First-principles data

compound  case  functional  remark  d_min(B–N) at the defect [Å]
GaN  complex formed by B incorporated on the Ga sublattice and a vacant Ga site, C1-symmetric defect with net charge -3  HSE06 at r2SCAN's lattice  the defect has a further local mode, which wasn't calculated; further local modes may be missing  1.516